gaseous Si(SiH3)Cl, name: chloro(silyl)silicon / ωB97M-V without VV10//ωB97X-D3(BJ) / μ 1.00 D
isolated Fe atom on defective free-standing ML 1H-MoTe2 (one V_Te, upper Te sublayer) / rev-vdW-DF2 on r2SCAN+rVV10 geometries (remark: the same calculation in r2SCAN+rVV10 missed its lab check) / binding energy at the most stable site, relative to the free atom (positive = bound) 4.22 eV / transition-state energy for penetration relative to the free atom -1.41 eV / energy of the lowest-energy site referenced to the adatom on the pristine sheet -2.73 eV / ETS for penetration vs. adatom on the pristine sheet 0.08 eV
AlOs [Pm-3m], C bound to the Al vacancy, 4 Os and 1 Al around C, counting the energy to form the vacancy, diamond as the C source, removed Al placed in a pure Al reservoir / RPBE on rescaled r2SCAN geometries (remark: not checked against measurements) / dissolution energy neglecting zero-point vibrations 3.70 eV
free-standing (-111) slab of monoclinic (P21/c) Hf0.5Zr0.5O2 with 5 cation layers, Hf and Zr on alternating planes, each surface covered with 3 NH3 per 44 Å² cell / r2SCAN+rVV10 (remark: not checked against measurements; sensitive to the arrangement of H) / average metal–oxygen bond distance for O bonded to 4 cations on the side with the higher vacuum level 2.18 angstrom / mean atoms-in-molecules (AIM) charge per O atom bonded to 4 cations at the face whose vacuum level lies higher -1.35 e / mean d(cation–OH) for OH bonded to 1 cation on the face with higher E_vac 2.16 angstrom / average net Bader charge of OH with 1 cation neighbor at the higher-vacuum-level surface -0.73 e
MoP [P-6m2], free-standing 1.12 nm thick (10-10) film, 8 atomic layers, unlike faces with the top one P-terminated, with 9.7 F atoms/nm² adsorbed in an ordered layer on the top face / PBEsol on rescaled r2SCAN geometries / Fermi-level DOS normalized per conductor atom 0.540 states/(eV atom)
reaction RuOCl3(g) → RuOCl2(g) + Cl(g) / CCSD(T)//ωB97X-D3(BJ) (remark: not checked against measurements; some of this molecule's thresholds have a large triples correction; a ground state's spin is unsure; spin-contaminated) / bond dissociation energy at 0 K 2.22 eV
surface decomposition of PF3* to PF2* + F* on the Si termination of NiSi2(111) / harmonic transition-state theory on RPBE//rev-vdW-DF2 (remark: the reactant is unbound in this method, so this means little) / 200 °C forward rate constant, log10(k/s⁻¹) 3.4 / 300 °C forward rate constant, log10(k/s⁻¹) 4.9 / 400 °C forward rate constant, log10(k/s⁻¹) 6.0
one absorbed water molecule (undissociated or split into a hydroxyl pair) in an amorphous oxide with cation ratio In:Ga:Zn = 2:1:3, at a site beside a void where it rests at charge 0 as two hydroxyls, with O bonded to Ga at 2.02 Å, In at 2.12 Å, and O bonded to Ga at 1.89 Å, Zn at 2.06 Å, In at 2.43 Å, Fermi level at the conduction band minimum, against water vapour / r²SCAN (remark: a learned potential made the glass; not checked against measurements, and a related check on crystals missed; without dispersion; one site in one model) / E_f (q = 0) -1.07 eV
rhodium aluminide (RhAl) [Pm-3m], chlorine atoms randomly occupying rhodium lattice sites, mean over directions with stationary atoms, defect-to-lattice-site ratio 6.1:100, or 12% of the rhodium positions / LDA + Kubo-Greenwood on PBEsol geometries (remark: not checked against measurements; many defects may have changed form on relaxing) / residual (zero-temperature) resistivity 185 micro-ohm cm / concentration-normalised residual resistivity of the defects 30 μΩ cm per % of sites
NEt3 adsorbed on diamond(100)-(2×1), with one H on each dimer atom, coverage 0.99 per nm², intact / r2SCAN+rVV10 / net charge of the adsorbed species by Bader partitioning 0.00 e / adsorption-induced vacuum level shift 0.11 eV
B substituting for Si at the coincidence interface of tetragonal MoSi2(110) with β-Si3N4(0001), interfacial solute density of one atom per 0.53 nm², 3:1 surface cells in coincidence at 29.9°, Si3N4 side strained by 3.1% and 2.8% / RPBE (remark: the same calculation in r2SCAN missed its lab check; an idealized interface, with no sites tried inside the Si3N4; the fracture surfaces are metastable; includes a transfer of charge that parted faces wouldn't have) / Rice-Wang change in cleavage work per impurity atom (negative when embrittling), impurity left on the Si3N4 side of the cleaved interface 1.39 eV
reaction CH3CHCH3(a) → CH3CHCH2(a) + H(a) on Al-terminated γ-TiAl(110) / optB88-vdW//rev-vdW-DF2 (remark: not checked against measurements) / reaction energy E_rxn, non-interacting separate adsorbates 0.05 eV
low quartz (silicon dioxide), Sn-for-Si substitution, charge -1, spin 1/2, about C1 symmetry, nucleus: Si with 4 O at 1.57 to 1.63 Å, 3.37 Å from the atom with the most spin / HSE (remark: a lower, rearranged state exists) / local spin population from Voronoi analysis 0.003 electrons / s-orbital spin population in the atom's PAW sphere 0.002 electrons / Np↑ − Np↓ in the atom's PAW sphere 0.002 electrons
electron-attachment-induced cleavage of vapor-phase CuCl2 into neutral CuCl and the atomic chlorine anion / CCSD(T)//ωB97X-D3(BJ) (remark: not checked against measurements) / thermochemical threshold at 0 K -1.04 eV
amorphous In-Ga-Zn oxide (In:Ga:Zn = 5:1:6), O atom (bonded to 2 In and 1 Ga at 1.81 to 2.23 Å), defect-free, quenched sample 2 / r2SCAN with semicore states (remark: such values missed their lab check; a learned potential made the glass) / ¹⁷O NMR quadrupolar coupling parameter C_Q 4.53 MHz
amorphous indium-zinc oxide (1:5 In:Zn), O atom (bonded to 2 In and 2 Zn; 3.03 Å from the defect) at an O vacancy holding one H (charge +1; as H on metal; the missing O was bonded to 3 In; nearest metals In at 2.1 Å, In at 2.2 Å, In at 2.9 Å, In at 3.5 Å and Zn at 3.6 Å) / HSE06 on r2SCAN geometries (remark: such values missed their lab check; a learned potential made the glass) / ¹⁷O NMR quadrupolar coupling parameter C_Q -0.75 MHz
copper (Cu) [Fm-3m], pair of substitutional Mg and S atoms on the Cu sublattice, 108-site supercell, pair separation 3.48 Å, lattice-site separation 3.57 Å, 4 common host neighbors / r²SCAN / V_rel(pair) − ΣV_rel(isolated defects) 0.7 Å³ / max. displacement of a matrix atom 0.08 angstrom / partial charge on magnesium from Bader analysis 1.53 e / d_min(Mg-Cu) 2.57 angstrom / off-centre shift of magnesium relative to its lattice site 0.03 angstrom / partial charge on sulfur from Bader analysis -0.75 e
second intermediate in the aqueous cleavage of the Si-Si bond of Si(SiH3)F2-SiH3 (a cluster model of silicon) by H2F3⁻, 3 further explicit waters, etchant at 1 mol/L, associative path; at this point: with the bond broken and a new group on the center / ωB97M-V/SMD//B3LYP-D4 / IAO charge on the central Si atom 1.65 e / leaving Si atom charge (IAO) -0.27 e
dissociation of adsorbed CH2C into adsorbed CHC and an adsorbed H atom on Si-terminated PtSi(011) (axes b < a < c) / rev-vdW-DF2 / C-H bond length in the transition state (breaking bond) 1.35 angstrom / rigid-slab imaginary frequency at the first-order saddle point, given as a positive number 716 1/cm / q_Bader(ads) at the TS -0.91 e / E_ZPE(TS) − E_ZPE(IS) -0.18 eV
surface reaction CH2CH_ads → CH2_ads + CH_ads over Ni(111) / harmonic transition-state theory on rev-vdW-DF2 (remark: this method missed its lab check on barriers) / 200 °C forward rate constant, log10(k/s⁻¹) 5.4 / 300 °C forward rate constant, log10(k/s⁻¹) 6.7 / 400 °C forward rate constant, log10(k/s⁻¹) 7.6 / log10 of the reverse reaction rate per site in s⁻¹ at unit coverages and 300 °C 6.1
RhCl(PF3)2* + AlH3* → Rh(PF3)2* + AlH3Cl* on Rh(111) / rev-vdW-DF2 / Rh-Cl bond length in the transition state (breaking bond) 2.62 angstrom / forming Cl-Al bond distance at the TS 2.91 angstrom / rigid-slab imaginary frequency at the first-order saddle point, given as a positive number 56 1/cm / q_Bader(ads) at the TS 0.41 e / E_ZPE(TS) − E_ZPE(IS) -0.01 eV
clean ruthenium (0001) surface, reaction CoCp(CO)2 → C7H4CoO2* + H* (by C-H scission; CoCp(CO)2 = dicarbonyl(cyclopentadienyl)cobalt), 1.01 nm² supercell, gas pressure 10 Pa / transition-state theory on optB88-vdW//r2SCAN+rVV10 (remark: r2SCAN+rVV10 missed its lab check on sticking probabilities; a lower path may exist; with estimated vibrations) / log10(k/s⁻¹) from the adsorbed state at 250 °C 6.9
adsorbate-free Ir(111), Ir atom (bonded to 6 C, and to 3 Ir of the surface) of intact adsorbed (1,3-cyclohexadiene)(methylcyclopentadienyl)iridium, coverage = 0.98/nm2 / RPBE ΔSCF on r2SCAN+rVV10 geometries (remark: not checked against measurements; partly dissociated, with a bond stretched by over 18%; less sure for a transition metal in a compound) / core-level Ir 4f7/2 binding-energy shift (relative to Ir bonded to 9 C in gaseous Ir(MeCp)(chd), after adding the adsorbate-free surface's work function) 0.03 eV
Ge-substituted Hf0.5Zr0.5O2 with the tetragonal P42/nmc structure and an Ge cation fraction of 6.25%, Hf15Zr15Ge2O64 SQS supercell, one configuration, matched to the polar phase's (111) plane at +1% biaxial strain, own lowest-energy orientation / r2SCAN+rVV10 (remark: the tetragonal cell is distorted, and is tetragonal only on average) / average Bader charge per Ge atom 2.49 e / average Bader charge per Hf atom 2.73 e / average Bader charge per Zr atom 2.70 e / average Bader charge per O atom -1.35 e
a-InGaZnO4 model prepared by cooling at 270 K/ps, O atom (of a hydroxyl; neighbours Ga at 1.85 Å (which has 4 O), In at 2.21 Å (5 O); H at 0.967 Å; 0.97 Å from the defect) at interstitial H (charge +1; as a hydroxyl; nearest metals Ga at 2.5 Å, In at 2.7 Å, Zn at 3.0 Å, In at 3.2 Å and Ga at 3.6 Å) / LAK ΔSCF on r2SCAN geometries (remark: a learned potential made the glass; without the cell's charged background, about 0.2 eV higher per unit of positive charge) / O 1s binding energy relative to the average for oxygen in the defect-free film 2.27 eV
the aqueous equilibrium [Ni(NH2OH)(H2O)5]²⁺ ⇌ [Ni(NH2O)(H2O)5]⁺ + H⁺, ligand, in any protonation state: hydroxylamine / ωB97M-V/SMD//B3LYP-D4 with no outer waters and a literature proton hydration energy (remark: this method missed its lab check; the method's mean absolute error on like measurements is 4.1 log units) / ionisation constant pKa at 25 °C 10.3 / ΔrG⦵(25 °C) 58.6 kJ/mol
a-Al2O3 (7.2 OH/nm²), inhibitor layer of 1,2,4-triazole (bound by triazole + OH* → C2H2N3* + H2O), surface cell area 1.11 nm² / rev-vdW-DF2//r2SCAN+rVV10 (remark: r2SCAN+rVV10 missed its lab check on layers' densities and losses; one patch of a glass that a learned potential made; sensitive to the site; some protons have moved; the slab has a lower form) / reaction energy per added molecule from 0 to 0.9 per nm² -0.54 eV / reaction energy per added molecule from 0.9 to 1.8 per nm² -0.46 eV
amorphous indium-gallium oxide (1:1 In:Ga), O atom (bonded to 2 In and 1 Ga; 3.10 Å from the defect) at interstitial H (charge -1; as H on metal; nearest metals In at 1.8 Å, Ga at 2.3 Å, Ga at 2.9 Å, In at 3.0 Å and Ga at 3.2 Å) / r²SCAN (remark: such values missed their lab check; a learned potential made the glass; usually not the lowest form at this charge) / ¹⁷O NMR quadrupolar coupling parameter C_Q 4.78 MHz / η (EFG) 0.49
baddeleyite-type hafnium dioxide, O vacancy, charge +1, spin 1/2, on the O site with 3 Hf at a mean 2.08 Å, about C1 symmetry, nucleus: O with 3 Hf at 2.05 to 2.11 Å, 3.65 Å from the atom with the most spin / r2SCAN on HSE06 geometries / ¹⁷O CQ 0.76 MHz / local spin population from Voronoi analysis 0.043 electrons
α-quartz GeO2 [P3121], interstitial Ti, in the growth that favours it most, with chemical potentials relative to the elements of -4.72 eV for Ti / r2SCAN with HSE06 band edges (remark: a lower state may be missing; an unsure finite-size correction; not checked against measurements) / formation energy at the VBM for charge state +4 -7.63 eV / formation energy at the VBM for charge state +3 -5.93 eV
gas-phase reaction GaMe2(NEt2) → GaHMe2 + EtN=CHMe / PBE0-D3(BJ) (remark: not checked against measurements) / ΔH_298K for the reaction 127.4 kJ/mol / reaction entropy ΔSr (298 K, 1 bar) 182 J/(mol K)
Si0.5Ge0.5(100)-(2×1) with one H per dimer atom, etch step Cl2(g) → Cl (on a further Si) + Cl (on a further Si), with the surface's Ge-Si and Ge-Si parted (the first reaction of Cl2 near the Ge-Ge back bond of (*Ge)2(*SiH)GeH), 1.22 nm² supercell / transition-state theory on rev-vdW-DF2//r2SCAN+rVV10 (remark: r2SCAN+rVV10 missed its lab check on barriers; a lower path may exist; another bond may react more easily; one random arrangement of the alloy; the path was followed in a higher electronic state) / log10 of the gas-surface reaction rate per open site in s⁻¹ at 1 Torr and 250 °C, gas phase as the initial state 4.5 / log10 of the gas-surface reaction rate per open site in s⁻¹ at 1 Torr and 600 °C, gas phase as the initial state 4.0 / log10 k (k in s⁻¹) at 25 °C, starting from the adsorbed state 10.3 / log10 k (k in s⁻¹) at 250 °C, starting from the adsorbed state 11.1 / log10 k (k in s⁻¹) at 600 °C, starting from the adsorbed state 11.6